Computed values

| compound | space group | case | method | remark | result | experiment |
|---|---|---|---|---|---|---|
| Pd8SbP2 | C2/m, no. 12 | - | PET-OMAD-S (machine-learned potential) | - | mean atomic volume 15.0 Å³/atom | - |
| CdV2Br6 | C2/m, no. 12 | - | HSE06+D3 | not the ground state | net spin moment 0.67 μB/atom | - |
| IrNb | P21/m, no. 11 | - | GGA-PBEsol | - | near-Fermi-level density of states (DOS, window half-width ≈ 0.2 eV) 0.697 states/eV per atom; avg. Fermi velocity v_F 4.747 10⁵ m/s | - |
| AlZn2Y2(100) surface | P4/mbm, no. 127 | slab thickness = 13.8 Å | r²SCAN | - | computed band gap 0.00 eV | - |
| Zr2Pt2GaAl | Amm2 | - | SOGGA | - | computed band gap 0.00 eV | - |
| Hg6CdSeTe6 | Imm2, no. 44 | Tl-on-Hg substitution (Tl_Hg) (site 1 of 3), substituted fraction x = 1/12 | LDA | - | computed highest occupied to lowest unoccupied eigenvalue gap 0.000 eV | - |
| InAlAsSb | R3m | neutral Sb-on-Al antisite, 28-atom cell, from the pure elements | r²SCAN | - | defect formation energy 2.35 eV | - |
| ZnCrTi2(110) surface | P4/mmm, no. 123 | slab thickness = 6.5 Å | TM | - | near-Fermi-level density of states (DOS, window half-width ≈ 0.2 eV) 1.468 states/eV per atom | - |
| CaZnP | C2/m | (110) surface, 3.7 Å film | PET-OMAD-S (machine-learned potential) | - | E_surf 0.94 J/m2 | - |
| VMoPtNi | Pmmm | Fe substituting for V, 1 in 8 | r²SCAN | - | a-axis length 3.602 angstrom; lattice parameter b 3.768 angstrom; lattice constant c 3.957 angstrom; average bond length at the dopant site (12 nearest neighbors) 2.675 angstrom; lattice volume change on a per-atom basis -0.052 % | - |
| Cd3Mg3S4Te2 | Cm, no. 8 | - | r²SCAN | - | a-axis length 15.70 angstrom; lattice parameter b 4.259 angstrom; lattice constant c 10.11 angstrom | - |
| TiNi4Si3 | Cmm2, no. 35 | - | GGA-PBEsol | - | formation energy from the elements -0.50 eV per atom | - |
| MgCdHg2Te4 | P-42m | Au substituting for Cd, 1 in 4 | r²SCAN | - | a-axis length 6.533 angstrom; lattice constant c 6.493 angstrom; average bond length at the dopant site (4 nearest neighbors) 2.724 angstrom; lattice volume change on a per-atom basis -1.039 % | - |
| In3Sc2Y3N8 | Cm, no. 8 | neutral vacancy on the N sublattice (V_N) (site 8 of 8), vs. pure elements, 32 atoms/cell | GGA-PBEsol | - | defect formation energy 2.29 eV | - |
| InSbS4 | P2/m, no. 10 | nanosheet, number of layers: 1 | r²SCAN+rVV10 | - | cleavage energy E_cl 0.27 J/m2 | - |
| BaAu3Ga2 | P6/mmm | - | GGA-PBEsol | doubtful: it relaxed to a cell whose proportions differ from the given one's by over 8% | near-Fermi-level density of states (DOS, window half-width ≈ 0.4 eV) 0.463 states/eV per atom | - |
| Sr3Rh4Zn2 | C2/m | (001) surface, 8.3 Å film | rev-vdW-DF2 | doubtful: it includes the strain energy of another functional's geometry | E_surf 1.11 J/m2 | - |
| BiRhBaO6 | P312, no. 149 | - | GGA-PBEsol | - | lowest Γ-point phonon frequency excluding acoustic modes (imaginary reported as negative) 87.19 cm-1 | - |
| cotunnite HfO2 | Pnma | - | rMS-RPBEl | - | computed largest energy gap near the Fermi level 3.647 eV; computed highest occupied to lowest unoccupied eigenvalue gap 3.647 eV | HfO2 (amorphous): band gap 5.7 eV (electron energy loss spectroscopy) |
| MoW4Nb(010) surface | Amm2, no. 38 | slab thickness = 6.3 Å | r²SCAN | doubtful: the cells may differ in a second way, such as a distortion that only some of them made, so their differences needn't come from the stated change | vacuum work function 4.00 eV | - |
| Ni3Pd3Ge2Si(10-10) surface | P-62m, no. 189 | slab thickness = 21.5 Å | HSE | doubtful: it includes the strain energy of another functional's geometry | E_surf 1.61 J/m2 | - |
| Zn2Fe2OTe3 | P2221, no. 17 | neutral vacancy on the O sublattice (V_O), calculated in a cell of 32 atoms | GGA-PBEsol | - | near-Fermi-level density of states (DOS, window half-width ≈ 0.4 eV) 0.758 states/eV per atom; total spin moment m_s of the cell 0.004 μ_B; maximum atom-resolved spin moment 2.593 μ_B | - |
| NdY3S6 | P21/m | - | GGA-PBEsol | - | maximum atom-resolved spin moment 3.051 μ_B | - |
| CrNa2KO4(100) surface | I-42m, no. 121 | slab thickness = 14.4 Å | GGA-PBEsol | - | net spin moment 0.12 μB/atom | - |
| CuO | Fm-3m | - | vdW-DF-C09 | - | bulk modulus B_0 203 GPa | - |
| Fe2PtAu | P4/mmm | (110) surface, 7.6 Å film | LDA | doubtful: it includes the strain energy of another functional's geometry | E_surf 2.29 J/m2 | - |
| Ru2PbO6 | P-31m, no. 162 | - | r²SCAN | - | a-axis length 5.266 angstrom; lattice constant c 4.990 angstrom; theoretical density 7.002 g/cm^3; mean distance to the closest neighbouring atom 1.995 angstrom; shortest interatomic distance d_min 1.932 angstrom | - |
| Y3Ca(10-11) surface | P63/mmc, no. 194 | slab thickness = 8.5 Å | LDA | - | vacuum work function 2.22 eV | - |
| Ca2Mg5As3N2 | I4/mmm | neutral Mg vacancy (site 2 of 2), 24-atom cell | r²SCAN | - | near-Fermi-level density of states (DOS, window half-width ≈ 0.4 eV) 0.637 states/eV per atom | - |
| ReSrBa2O6(010) surface | C2/m, no. 12 | slab thickness = 8.9 Å | HSE | doubtful: it includes the strain energy of another functional's geometry | E_surf 0.80 J/m2 | - |
| CoRb2I4 | P21/m, no. 11 | neutral vacancy on the I sublattice (V_I) (site 1 of 3), vs. pure elements, 28 atoms/cell | PET-OMat-S (machine-learned potential) | - | defect formation energy 1.52 eV | - |
| Mo3Nb2Ta | P4/mmm, no. 123 | vanadium-on-Nb substitution, substituted fraction x = 1/8 | r²SCAN | - | a-axis length 3.207 angstrom; lattice constant c 9.616 angstrom; average bond length at the dopant site (8 nearest neighbors) 2.748 angstrom; lattice volume change on a per-atom basis -1.113 % | - |